{"compound": "CoAl(BO₃)₂", "space_group": "No. 148", "method": "r2SCAN+U", "calculated band gap E_g [eV]": 2.75}
{"compound": "Ba2Sr2Fe4O9", "space_group": "P4/mmm", "system": "transition: Néel", "method": "PBE force theorem, Monte Carlo", "force-theorem Neel temperature [K]": 877}
{"compound": "Mn5FeAl2", "space_group": "Amm2", "method": "r2SCAN+rVV10", "net magnetic moment μ [μB/atom]": 0.56}
{"compound": "CoSnF₈", "space_group": "No. 5", "method": "r2SCAN+U", "ρ [g/cm3]": 4.44, "formation energy with respect to competing phases [meV/atom]": 61}
{"compound": "LaMoO₄", "space_group": "No. 88", "method": "DFT-r2SCAN", "ρ [g/cm3]": 5.81, "cohesion energy [eV atom⁻¹]": 6.36}
{"compound": "Cs6GaSb3", "space_group": "P21/m", "method": "r2SCAN+rVV10", "ρ [g/cm3]": 4.73, "formation energy with respect to competing phases [meV/atom]": -58, "cohesion energy [eV atom⁻¹]": 2.24}
{"compound": "Au₈In₄Al₇", "space_group": "No. 6", "method": "DFT-r2SCAN", "enthalpy of formation [eV atom⁻¹]": -0.33}
{"compound": "Nb₅Rh₃C", "space_group": "No. 193", "method": "DFT-r2SCAN", "net magnetic moment μ [μB/atom]": 0.00}
{"compound": "ZnMoN₂", "space_group": "No. 194", "method": "DFT-r2SCAN", "enthalpy of formation [eV atom⁻¹]": -0.41}
{"compound": "WTeO₆", "space_group": "No. 148", "method": "DFT-r2SCAN", "V/N [Å3/atom]": 12.2}
{"compound": "UPtGe", "space_group": "No. 186", "method": "DFT-r2SCAN", "enthalpy of formation [eV atom⁻¹]": -0.86}
{"compound": "CaZr₂CN₂", "space_group": "No. 164", "method": "DFT-r2SCAN", "ρ [g/cm3]": 5.49, "formation energy with respect to competing phases [meV/atom]": 25, "cohesion energy [eV atom⁻¹]": 6.60, "total DOS at the Fermi energy [per eV per atom]": 0.06}
{"compound": "CdZnF₄", "space_group": "No. 141", "method": "DFT-r2SCAN", "net magnetic moment μ [μB/atom]": 0.00}
{"compound": "KSn₂Cl₅", "space_group": "No. 140", "method": "r2SCAN+rVV10", "enthalpy of formation [eV atom⁻¹]": -1.51}
{"compound": "Cs3SbS3", "space_group": "P213", "method": "an optimally tuned hybrid with spin-orbit coupling", "calculated band gap E_g [eV]": 4.49}
{"compound": "Ge₂SeS₃", "space_group": "No. 17", "method": "DFT-r2SCAN", "enthalpy of formation [eV atom⁻¹]": -0.37}
{"compound": "Th₆Bi₂Sb", "space_group": "No. 139", "method": "r2SCAN+rVV10", "ρ [g/cm3]": 11.43, "cohesion energy [eV atom⁻¹]": 5.76, "total DOS at the Fermi energy [per eV per atom]": 0.73}
{"compound": "ZnFeO₃", "space_group": "No. 2", "method": "r2SCAN+U", "net magnetic moment μ [μB/atom]": 0.00}
{"compound": "BeCO3", "space_group": "P42/mbc", "method": "DD-r2SCANH", "calculated band gap E_g [eV]": 10.74}
{"compound": "beta-KTe", "space_group": "P63/mmc", "method": "DFT-HSE06", "calculated band gap E_g [eV]": 1.45}
{"compound": "Ge5Sb4I10", "space_group": "P-3m1", "method": "r2SCAN+rVV10", "net magnetic moment μ [μB/atom]": 0.00}
{"compound": "FrMnF3", "space_group": "P63/mmc", "method": "r2SCAN+U", "enthalpy of formation [eV atom⁻¹]": -2.93}
{"compound": "CrOsO4", "space_group": "P21212", "method": "r2SCAN+U", "calculated E_g (direct) [eV]": 0.72}
{"compound": "Ba₃In₂P₄", "space_group": "No. 58", "method": "DFT-r2SCAN", "net magnetic moment μ [μB/atom]": 0.00}